Computed values

At the HSE06 on r²SCAN geometries level, an O atom (bonded to 1 In and 3 Zn; 2.91 Å from the defect) at an O vacancy with one H 2.7 Å away (charge -1; as H on metal; the missing O was bonded to 1 In and 3 Zn; the metals nearest to the vacant site are Zn at 1.6 Å, Zn at 1.8 Å, In at 2.0 Å, Zn at 2.2 Å and Zn at 3.1 Å) in amorphous oxide with a metal composition of In:Ga:Zn = 5:1:6 (remark: such values missed their lab check; a learned potential made the glass; it may ionize in a larger cell; metals trap two of the electrons, and in HSE06 such forms are almost never as stable as charge +1) shows an electric quadrupole coupling constant C_Q of the O-17 nucleus of 2.71 MHz.

According to HSE06 on r²SCAN geometries, an O atom (bonded to 1 In, 1 Ga and 2 Zn at 1.91 to 2.22 Å) in amorphous oxide with a metal composition of In:Ga:Zn = 3:2:1 (defect-free, melt-quenched sample 4) (remark: such values missed their lab check; a learned potential made the glass) has an electric quadrupole coupling constant C_Q of the O-17 nucleus of 4.03 MHz.